With LAK on r²SCAN geometries, we obtain for an O atom (bonded to 2 In and 1 Ga; to 3 In and 1 Ga without the defect; 2.60 Å from the defect) at an O vacancy (charge +2; the missing O was bonded to 1 In, 1 Ga and 1 Zn; nearest metals Ga at 2.1 Å, In at 2.5 Å, Zn at 2.5 Å, In at 3.3 Å and Ga at 3.4 Å) in InGaZnO4 in a low-density amorphous state at 4.75 g/cm³ (remark: such values missed their lab check; a learned potential made the glass) a ¹⁷O quadrupole coupling constant (C_Q) of 5.25 MHz.